Simulation summary

DFT-r2SCAN gives SnLi2Na2O4 [C2/m, #12] (+3% uniaxial strain along [100]) a low-frequency dielectric constant of 7.
DFT-r2SCAN predicts that HfTi3Mo2Pt2 [I4mm] (-1.2% biaxial strain in the (110) plane) has a minimum optical phonon frequency ω_min at the Γ point (imaginary modes negative) of 66.07 cm^-1.